compound & system & method & remark & result \\
\hline
aqueous equilibrium [Cu(NH3)3]⁺ + NH3 ⇌ [Cu(NH3)4]⁺ & - & ωB97M-V/SMD//B3LYP-D4 with no outer waters & this method missed its lab check; the method's mean absolute error on like measurements is 8.1 log units & log10 of the binding constant at 25 °C -1.7; standard Gibbs energy of reaction at 25 °C 9.5 kJ/mol \\
aqueous-phase ligand exchange equilibrium [In(H2O)6]³⁺ + C7H6N2 ⇄ [In(C7H6N2)(H2O)5]³⁺ + H2O & ligand, in any protonation state: benzimidazole & LC-ωPBE-D3(BJ)/SMD//B3LYP-D4 with no outer waters & the same calculation in ωB97M-V/SMD missed its lab check; the method's mean absolute error on like measurements is 8.8 log units & log10 of the binding constant at 25 °C 6.4 \\
the aqueous equilibrium [Au(H2O)2]⁺ + C2H8N2 ⇌ [Au(C2H9N2)(OH)]⁺ + H2O & ligand, in any protonation state: ethylenediamine & PBE0-D3(BJ)/SMD//B3LYP-D4 with no outer waters & the same calculation in ωB97M-V/SMD missed its lab check; the method's mean absolute error on like measurements is 8.8 log units & log10 of the binding constant at 25 °C 19.5 \\
the aqueous equilibrium [Co(NH3)4(H2O)2]²⁺ + NH3 ⇌ [Co(NH3)5(H2O)]²⁺ + H2O & - & r2SCAN-D4/SMD//B3LYP-D4 with 12 explicit outer waters & the same calculation in ωB97M-V/SMD missed its lab check; the method's mean absolute error on like measurements is 1.9 log units & log10 of the binding constant at 25 °C 0.2 \\
aqueous complexation reaction [In(H2O)6]³⁺ + C7H4O3²⁻ = [In(C7H5O3)(OH)(H2O)4]⁺ + H2O & ligand, in any protonation state: salicylate & PBE0-D3(BJ)/SMD//B3LYP-D4 with 12 explicit outer waters & the same calculation in ωB97M-V/SMD missed its lab check; the method's mean absolute error on like measurements is 2.2 log units & log10 of the binding constant at 25 °C 15.6 \\
reaction [Mn(H2O)6]²⁺ + CH2N5⁻ ⇌ [Mn(CH2N5)(H2O)5]⁺ + H2O in aqueous solution & ligand, in any protonation state: 5-aminotetrazolate & ωB97M-V/C-PCM//B3LYP-D4 with no outer waters & the same calculation in ωB97M-V/SMD missed its lab check & log10 of the binding constant at 25 °C 5.7 \\
aqueous-phase ligand exchange equilibrium [Ru(H2O)6]³⁺ + C5H5N ⇄ [Ru(C5H5N)(H2O)5]³⁺ + H2O & ligand, in any protonation state: pyridine & PBE0-D3(BJ)/SMD//B3LYP-D4 with 12 explicit outer waters & the same calculation in ωB97M-V/SMD missed its lab check; the method's mean absolute error on like measurements is 2.2 log units & log10 of the binding constant at 25 °C 9.0 \\
formation of [Cu(C2H4N4)(OH)] and 3 H2O from [Cu(H2O)4]⁺ and C2H3N4⁻ in aqueous solution & ligand, in any protonation state: 3-amino-1,2,4-triazole & r2SCAN-D4/SMD//B3LYP-D4 with 12 explicit outer waters & the same calculation in ωB97M-V/SMD missed its lab check; the method's mean absolute error on like measurements is 1.9 log units & log10 of the binding constant at 25 °C 11.8 \\
the aqueous equilibrium [Au(H2O)4]³⁺ + C3H4N2 ⇌ [Au(C3H4N2)(H2O)3]³⁺ + H2O & ligand, in any protonation state: imidazole & r2SCAN-D4/SMD//B3LYP-D4 with no outer waters & the same calculation in ωB97M-V/SMD missed its lab check; the method's mean absolute error on like measurements is 8.8 log units & log10 of the binding constant at 25 °C 20.8 \\
displacement of 2 H2O from [CeF4(H2O)4] by F⁻ to yield [CeF5(H2O)2]⁻ in water & - & PBE0-D3(BJ)/SMD//B3LYP-D4 with 12 explicit outer waters & the same calculation in ωB97M-V/SMD missed its lab check; the method's mean absolute error on like measurements is 2.2 log units & log10 of the binding constant at 25 °C 3.7 \\
formation of [Ag(NO3)(H2O)3] and 2 H2O from [Ag(H2O)5]⁺ and NO3⁻ in aqueous solution & ligand, in any protonation state: nitrate & PBE0-D3(BJ)/SMD//B3LYP-D4 with no outer waters & the same calculation in ωB97M-V/SMD missed its lab check; the method's mean absolute error on like measurements is 8.8 log units; a structure keeps a stray imaginary mode & log10 of the binding constant at 25 °C 1.7 \\
[Ni(H2O)6]²⁺ + CO3²⁻ = [Ni(CO3)(H2O)4] + 2 H2O (aqueous) & ligand, in any protonation state: carbonate & PBE0-D3(BJ)/SMD//B3LYP-D4 with no outer waters & the same calculation in ωB97M-V/SMD missed its lab check; the method's mean absolute error on like measurements is 8.8 log units & log10 of the binding constant at 25 °C 17.7 \\
displacement of 2 H2O from [Sn(H2O)5]²⁺(aq) by C2H2N3⁻(aq) to form [Sn(C2H3N3)(OH)(H2O)2]⁺(aq) & ligand, in any protonation state: 1,2,4-triazole & ωB97M-V/SMD//B3LYP-D4 with 12 explicit outer waters & this method missed its lab check; the method's mean absolute error on like measurements is 1.8 log units & log10 of the binding constant at 25 °C 7.8; standard Gibbs energy of reaction at 25 °C -44.6 kJ/mol \\
the aqueous equilibrium [Au(H2O)4]³⁺ + C6H4N3⁻ ⇌ [Au(C6H5N3)(OH)(H2O)2]²⁺ + H2O & ligand, in any protonation state: benzotriazole & ωB97M-V/SMD//B3LYP-D4 with no outer waters & this method missed its lab check; the method's mean absolute error on like measurements is 8.1 log units & log10 of the binding constant at 25 °C 42.3; standard Gibbs energy of reaction at 25 °C -241.3 kJ/mol \\
ligand exchange in water (C2H8N2 + [Fe(C2H9N2)(OH)(H2O)4]³⁺ ⇌ [Fe(C2H8N2)2(H2O)2]³⁺ + 3 H2O) & ligand, in any protonation state: ethylenediamine & LC-ωPBE-D3(BJ)/SMD//B3LYP-D4 with no outer waters & the same calculation in ωB97M-V/SMD missed its lab check; the method's mean absolute error on like measurements is 8.8 log units & log10 of the binding constant at 25 °C 16.4 \\
ligand-exchange reaction [Ag(H2O)4]⁺ + C2H3N3 → [Ag(C2H3N3)(H2O)2]⁺ + 2 H2O in aqueous solution & ligand, in any protonation state: 1,2,4-triazole & PBE0-D3(BJ)/SMD//B3LYP-D4 with 12 explicit outer waters & the same calculation in ωB97M-V/SMD missed its lab check; the method's mean absolute error on like measurements is 2.2 log units & log10 of the binding constant at 25 °C 0.2 \\
aqueous complexation reaction [Co(NH3)2(H2O)4]2+ + NH3 = [Co(NH3)3(H2O)3]2+ + H2O & - & r2SCAN-D4/SMD//B3LYP-D4 with 12 explicit outer waters & the same calculation in ωB97M-V/SMD missed its lab check; the method's mean absolute error on like measurements is 1.9 log units & log10 of the binding constant at 25 °C 2.2 \\
the aqueous equilibrium [Co(H2O)6]²⁺ + C2H6O7P2²⁻ ⇌ [Co(C2H6O7P2)(H2O)4] + 2 H2O & ligand, in any protonation state: 1-hydroxyethane-1,1-diphosphonate & r2SCAN-D4/SMD//B3LYP-D4 with no outer waters & the same calculation in ωB97M-V/SMD missed its lab check; the method's mean absolute error on like measurements is 8.8 log units & log10 of the binding constant at 25 °C 14.4 \\
reaction [Zn(H2O)6]²⁺ + C4H4NO2⁻ ⇌ [Zn(C4H4NO2)(H2O)5]⁺ + H2O in aqueous solution & ligand, in any protonation state: succinimidate & PBE0-D3(BJ)/SMD//B3LYP-D4 with no outer waters & the same calculation in ωB97M-V/SMD missed its lab check; the method's mean absolute error on like measurements is 8.8 log units & log10 of the binding constant at 25 °C 10.7 \\
reaction [Au(H2O)2]⁺ + C5H7O2⁻ ⇌ [Au(C5H7O2)(H2O)] + H2O in water & ligand, in any protonation state: acetylacetonate & LC-ωPBE-D3(BJ)/SMD//B3LYP-D4 with no outer waters & the same calculation in ωB97M-V/SMD missed its lab check; the method's mean absolute error on like measurements is 8.8 log units & log10 of the binding constant at 25 °C 20.2 \\
binding of F⁻ to [CoF(H2O)5]²⁺ in aqueous solution to form [CoF2(H2O)4]⁺ and H2O & - & ωB97M-V/SMD//B3LYP-D4 with 12 explicit outer waters plus a DLPNO-CCSD(T) correction found without them & the same calculation in ωB97M-V/SMD missed its lab check; the method's mean absolute error on like measurements is 2.3 log units & log10 of the binding constant at 25 °C 0.9 \\
Br⁻ binding to [In(H2O)6]³⁺ in water to give [InBr(H2O)5]²⁺ and H2O & - & ωB97M-V/SMD//B3LYP-D4 with no outer waters & this method missed its lab check; the method's mean absolute error on like measurements is 8.1 log units & log10 of the binding constant at 25 °C 11.4; standard Gibbs energy of reaction at 25 °C -65.1 kJ/mol \\
the aqueous equilibrium [Zn(H2O)6]²⁺ + C4H4O5²⁻ ⇌ [Zn(C4H4O5)(H2O)5] + H2O & ligand, in any protonation state: L-malate & ωB97M-V/C-PCM//B3LYP-D4 with no outer waters & the same calculation in ωB97M-V/SMD missed its lab check & log10 of the binding constant at 25 °C 17.9 \\
the aqueous equilibrium [Au(S2O3)(H2O)]⁻ + S2O3²⁻ ⇌ [Au(S2O3)2]³⁻ + H2O & ligand, in any protonation state: thiosulfate & PBE0-D3(BJ)/SMD//B3LYP-D4 with no outer waters & the same calculation in ωB97M-V/SMD missed its lab check; the method's mean absolute error on like measurements is 8.8 log units & log10 of the binding constant at 25 °C 19.0 \\
anation of aqueous [SnF4(H2O)2] by F⁻ to give [SnF5(H2O)]⁻ and H2O & - & ωB97M-V/C-PCM//B3LYP-D4 with no outer waters & the same calculation in ωB97M-V/SMD missed its lab check & log10 of the binding constant at 25 °C 22.9 \\
anation of aqueous [SbF5(H2O)] by F⁻ to give [SbF6]⁻ and H2O & - & PBE0-D3(BJ)/SMD//B3LYP-D4 with no outer waters & the same calculation in ωB97M-V/SMD missed its lab check; the method's mean absolute error on like measurements is 8.8 log units & log10 of the binding constant at 25 °C 28.0 \\
aqueous equilibrium [Zr(H2O)8]⁴⁺ + Cl⁻ ⇌ [ZrCl(H2O)7]³⁺ + H2O & - & LC-ωPBE-D3(BJ)/SMD//B3LYP-D4 with no outer waters & the same calculation in ωB97M-V/SMD missed its lab check; the method's mean absolute error on like measurements is 8.8 log units & log10 of the binding constant at 25 °C 7.9 \\
reaction [Cu(H2O)4]⁺ + NCS⁻ ⇌ [Cu(NCS)(H2O)3] + H2O in water & ligand, in any protonation state: thiocyanate & DLPNO-CCSD(T)/CBS//B3LYP-D4 plus ωB97M-V/SMD solvation with no outer waters & the same calculation in ωB97M-V/SMD missed its lab check; the method's mean absolute error on like measurements is 9.5 log units & log10 of the binding constant at 25 °C 9.0 \\
[Sn(H2O)5]²⁺ + HPO4²⁻ = [Sn(HPO4)(H2O)3] + 2 H2O (aqueous) & ligand, in any protonation state: phosphate & r2SCAN-D4/SMD//B3LYP-D4 with 12 explicit outer waters & the same calculation in ωB97M-V/SMD missed its lab check; the method's mean absolute error on like measurements is 1.9 log units & log10 of the binding constant at 25 °C 4.1 \\
aqueous complex formation ([Zn(H2O)6]^2+ + C4H2O4^2- = [Zn(C4H2O4)(H2O)5] + H2O) & ligand, in any protonation state: maleate & DLPNO-CCSD(T)/CBS//B3LYP-D4 plus ωB97M-V/SMD solvation with no outer waters & the same calculation in ωB97M-V/SMD missed its lab check; the method's mean absolute error on like measurements is 9.5 log units & log10 of the binding constant at 25 °C 10.4 \\
aqueous equilibrium [GaCl4]⁻ + Cl⁻ ⇌ [GaCl5]²⁻ & - & DLPNO-CCSD(T)/CBS//B3LYP-D4 plus ωB97M-V/SMD solvation with no outer waters & the same calculation in ωB97M-V/SMD missed its lab check; the method's mean absolute error on like measurements is 9.5 log units & log10 of the binding constant at 25 °C -9.0 \\
displacement of 2 H2O from [Ce(C2H4NO2)(H2O)7]²⁺(aq) by C2H4NO2⁻(aq) to form [Ce(C2H4NO2)2(H2O)5]⁺(aq) & ligand, in any protonation state: glycinate & r2SCAN-D4/SMD//B3LYP-D4 with no outer waters & the same calculation in ωB97M-V/SMD missed its lab check; the method's mean absolute error on like measurements is 8.8 log units; Ce's f orbital was held fixed, which can move it by several kJ/mol & log10 of the binding constant at 25 °C 7.6 \\